Computed values

We ran r2SCAN+D3(BJ) on trigonal selenium (space group P3221) and found that its computed band gap is 1.07 eV. Measurements on Se (P3221) find a band gap of 1.74 eV.

When orthorhombic KTO (space group Pnma) is calculated with HSE06@PBE, the computed band gap is 3.51 eV. As measured, KTaO3 (perovskite, Pm-3m) has a band gap of 3.6 eV.

We ran rev-vdW-DF2 on PbO (space group Pmn21) (-0.8% biaxial strain in the (010) plane) and found that its computed band gap is 1.67 eV. Experiment gives unstrained PbO (phase not stated) a band gap of 2.8 eV.

We ran PBEsol on rhombohedral Cd2In3ScO8 (space group R-3m) (using the Cd2In3AlO8 cell parameters) and found that its computed band gap is 1.61 eV.

When HfZrO4 (space group P-4m2) (+1.6% biaxial strain in the (001) plane) is calculated with GW (G0W0 from PBE), the computed band gap is 5.53 eV.

When orthorhombic Zr11VO24 (space group Pmm2) ((001)-plane biaxial strain: +3%) is calculated with r2SCAN, the computed band gap is 0.75 eV.

When rutile stannic oxide (-1.5% uniaxial strain parallel to [001]) is calculated with HSE06@PBE, the computed band gap is 2.83 eV. When SnO2 (P42/mnm) is measured, the band gap is 3.7 eV (n-type).

When CuPt-type In0.5Ga0.5P is calculated with revPBE, the computed band gap is 0.64 eV. In experiments on In0.5Ga0.5P (R3m), the band gap is 1.8 eV (CuPt-ordered, 298 K, approximate, spontaneously ordered sample).